Q: What does r2SCAN give for Zr substituting for Zn in stannite Cu2ZnSiTe4 in I-42m (1 in 5) (remark: doubtful)?
A: The net spin moment of the cell is 0.000 μB and the largest spin moment on one atom is 0.000 μB.

Q: What does TASK give for Ag substituting for Pd in BaPdCl4 in Pbcn (1 in 4)?
A: The net spin moment of the cell is 1.01 μB and the largest spin moment on one atom is 0.376 μB.

Q: What does MS2 give for a cadmium atom occupying a lithium lattice site in half-Heusler lithium magnesium nitride (on 1 of 16 sublattice sites) (remark: doubtful)?
A: The net spin moment of the cell is 0.185 μB and the largest spin moment on one atom is 0.012 μB.

Task: estimate the MGGAC result for a molybdenum atom occupying a scandium lattice site in rhombohedral CuScO₂ (on 1 of 7 sublattice sites) (remark: doubtful).
Answer: net spin moment of the cell 3 μB and largest spin moment on one atom 2.461 μB